Computed values

| Crystal | Symmetry | Method | Surface energy [J/m2] |
|---|---|---|---|
| (10-14) rhombohedral AgAu3Sc4O8 surface | R-3m, no. 166 | DFT-PBEsol | 1.6 |